ZnTe, -3% biaxial strain in the (110) plane, other dimensions held by SevenNet-l3i5 (machine-learned potential) -> strain energy Es 19.03 meV atom⁻¹, half-trace of the in-plane stress tensor (compression negative) -3.648 GPa
alpha-MoB, -1.6% biaxial strain in the (001) plane by PBE -> calculated energy gap 0.00 eV; vs lab value: unstrained MoB (α, I41/amd): band gap 0 eV (metallic, no gap)
monoclinic ordered P2Se0.5S2.5 (Cm), at 1 GPa by PBE+D3(BJ) -> lattice parameter along the a axis 12.46 angstrom, lattice parameter b 3.409 angstrom, cell length c 8.667 angstrom, volumetric mass density 3.282 g/cm³, average nearest-neighbor distance 2.239 angstrom, minimum first-shell distance around Se 2.424 angstrom
hexagonal Ga2CuAuO4 (P-6m2), at 9 GPa by PBEsol -> calculated energy gap 0.35 eV